First-principles data

transition-state theory on rev-vdW-DF2//r²SCAN+rVV10 predicts that the reaction C4H10O3P* + H2 → BuPO3H2 + H* at a full inhibitor layer of butylphosphonic acid (bound by BuPO3H2 + OH* → PC4H10O3* + H2O; 5.4 per nm²) on amorphous Al2O3 surface bearing 7.2 OH groups per nm² (1.11 nm² cell, gas at 10 Pa) (remark: r2SCAN+rVV10 missed its lab check on layers' densities and losses; a higher saddle may lie on the way; one patch of a glass that a learned potential made; the reference surface relaxed to a lower form; the slab has a lower form) has an Arrhenius Ea of the reaction from the adsorbed state at 250 °C of 1.81 eV, a log10(k/s⁻¹) from the adsorbed state at 250 °C of -7.0, a log10 of the back-reaction rate constant in s⁻¹ at 250 °C of 11.1 and a log10 of the reactive uptake coefficient at 250 °C of -19.8.

PBEsol ΔSCF on r²SCAN+rVV10 geometries predicts that an O atom (in CH2O2; bonded to H and C) of reacted HCOOH (inserted into a surface Si-Si bond) on Si(100)-(2×1):H,OH with one of each on every dimer and all OH along the same edge of the row (coverage 0.85 per nm²) (remark: not checked against measurements; other products may be lower) has an O 1s core-level shift with respect to the O atom bound to H and C in gaseous HCOOH of -3.30 eV.

ωB97X-D3(BJ) predicts that gaseous B(OiPr)2 (name: diisopropoxoboron) has an E_ZPE of 5.490 eV.

RPBE//rev-vdW-DF2 gives the reaction RuF4* → RuF3* + F* on Ru(0001) an intrinsic activation energy of the surface step, from the adsorbed reactant of 0.02 eV.